| compound | system | theory | remark | result |
|---|---|---|---|---|
| Ti_Al in an amorphous-Al$_{2}$O$_{3}$ stack between Mo(110) electrodes carrying 6.2×10¹⁴ additional O per cm² | in the a-Al$_{2}$O$_{3}$ dielectric, 9.4 Å from the terminating plane of the electrode at interface 2, first shell of 4 O, density per area 8.9×10¹³ cm⁻² | hybrid DFT (HSE06) | one site in one model | q at E$_{F}$ of the electrode 0.00 e; Bader charge transfer from defect to electrode, in electrons gained by the electrode -0.01; distance from the Ti atom to its nearest bonded neighbour, O 1.790 Å; net Bader charge of the Ti atom 1.99 e |
| Al on Hf's site in a stack of amorphous HfO2 between TiN(001) electrodes | 5.2 Å from the electrode's outer plane at interface 1, in the amorphous HfO2, at a site bonded to 6 O, 8.6×10¹³ per cm² | hybrid DFT (HSE06) | one site in one model | q at E$_{F}$ of the electrode -1 e; Bader charge transfer from defect to electrode, in electrons gained by the electrode -0.46; distance from the Al atom to its nearest bonded neighbour, O 1.830 Å; net Bader charge of the Al atom 2.58 e |